Within r2SCAN meta-GGA, MgRhSb (space group No. 216) is found to have an electrical resistivity at 300 K of 13.3 μΩ·cm. NaHf3N4 (space group R-3m) was studied in DFT (PBEsol), where its electrical resistivity at 300 K equals 114.3 μΩ·cm. Within r2SCAN meta-GGA, Li6Sb (space group No. 166) is found to have an electrical resistivity at 300 K of 23.8 μΩ·cm. Within DFT (PBEsol), Ca4PdCd3 (space group No. 123) is found to have an electrical resistivity at 300 K of 14.1 μΩ·cm. Within DFT (PBEsol), IrCuB (space group Fdd2) is found to have an electrical resistivity at 300 K of 50.0 μΩ·cm. LuCo2Si2 (space group No. 139) was studied in DFT (PBEsol), where its electrical resistivity at 300 K equals 13.6 μΩ·cm. RhCuBe2 (space group Fm-3m) was studied in r2SCAN meta-GGA, where its electrical resistivity at 300 K equals 7.5 μΩ·cm. LiMgSi (space group No. 216) was studied in DFT (PBEsol), where its electrical resistivity at 300 K equals 17.2 μΩ·cm. LiNiAl2 (space group No. 225) was studied in r2SCAN meta-GGA, where its electrical resistivity at 300 K equals 4.9 μΩ·cm. LiHg3 (space group No. 194) was studied in r2SCAN meta-GGA, where its electrical resistivity at 300 K equals 29.5 μΩ·cm. Within r2SCAN meta-GGA, CaThAl4C4 (space group No. 164) is found to have an electrical resistivity at 300 K of 62.6 μΩ·cm. CsRh2P2 (space group No. 139) was studied in DFT (PBEsol), where its electrical resistivity at 300 K equals 18.9 μΩ·cm. CaNiPdP2 (space group I-4m2) was studied in r2SCAN meta-GGA, where its electrical resistivity at 300 K equals 19.6 μΩ·cm. Within DFT (PBEsol), Hf2BBi (space group No. 166) is found to have an electrical resistivity at 300 K of 30.6 μΩ·cm. Within r2SCAN meta-GGA, Pd5ZnSe (space group P4/mmm) is found to have an electrical resistivity at 300 K of 28.8 μΩ·cm. Within DFT (PBEsol), NaY3Bi2Te2 (space group No. 166) is found to have an electrical resistivity at 300 K of 67.7 μΩ·cm.